With DFT-PBEsol, we obtain for TlAlPAs (space group R3m) an average volume per atom of 25 Å^3/atom.